Crystal, Space group, Case, Theory, Remark, Electron effective mass [m_e]
CaSrTi2O6, P4mm, (001) in-plane biaxial strain of +3%, GGA-PBE, doubtful, 0.64